{"formula": "VTi3Si4", "sg": "Pmmm, no. 47", "case": "Hf incorporated on the Ti sublattice (site 3 of 3), 1/12 substitution", "xc": "r2SCAN meta-GGA", "remark": "doubtful: it includes the strain energy of another functional's geometry", "substitution energy [eV]": 0.41}